Computed values

DFT-r2SCAN gives the 12 O atoms (those within 4 Å of the defect) at an O vacancy (charge 0; the missing O was bonded to 4 In; nearest metals In at 1.7 Å, In at 1.8 Å, In at 2.5 Å, Zn at 2.9 Å and In at 2.9 Å) in In-Zn-O in the amorphous phase (In:Zn at. ratio 1:2) (remark: not checked against measurements; a learned potential made the glass; includes a lasting rearrangement of the glass) an average initial-state O 1s BE shift vs. the same atoms in the defect-free cell of 0.07 eV.

DFT-r2SCAN gives the 12 O atoms (those within 4 Å of the defect) at interstitial H (charge -1; as H on metal; nearest metals In at 1.8 Å, In at 2.0 Å, In at 3.1 Å, In at 3.4 Å and In at 3.4 Å) in amorphous-phase In2O3 (remark: not checked against measurements; a learned potential made the glass; usually not the lowest form at this charge; includes a lasting rearrangement of the glass; without the cell's charged background, about 0.2 eV higher per unit of positive charge) an average initial-state O 1s BE shift vs. the same atoms in the defect-free cell of -0.10 eV.